First-principles data

formula	system	method	d(N–Al) of the new bond in the product [Å]
α-AlF3(01-12) at its sixfold-coordinated site	ligand transfer F* + Ga(NMe2)3 → NMe2* + GaF(NMe2)2, which hands NMe2 to a top Al atom (originally bonded to 6 F), in-plane supercell area: 1.92 nm2	r2SCAN+rVV10	2.02